* rhombohedral nickel monosulfide: r²SCAN-L magnetic moment 0.00 Bohr magnetons per atom
* rock salt cesium hydride [Fm$\bar{3}$m, #225]: PBE0 a-axis length 6.397 Å [measured: a = 6.38 Å (NaCl type (B1))]